First-principles data

[DFT-PBEsol] trigonal BaSi2 [P-3m1, No. 164], (11-20) face, 10.2 Å thin film: density of states within about 0.2 eV of the Fermi level = 0.328 states/eV per atom
[DFT (r2SCAN)] cubic Cd4TeSe3 [P-43m, No. 215]: highest zone-centre vibration of the computed cell = 173.3 cm⁻¹, energy of mixing from CdTe and CdSe in the F-43m structure = 11.70 meV/atom
[DFT-PBE] Bi2Sb2As2Se2Te7, sheet: lattice constant a = 4.208 Å, lattice constant b = 11.21 Å, height between the outermost atoms = 7.405 Å
[DFT-PBE] NiSb2 [Pnnm], (100) surface, 13.1 Å film: mean distance to the nearest neighbour = 2.514 Å, distance between the film's outermost nuclei = 12.63 Å, shortest distance between two atoms = 2.458 Å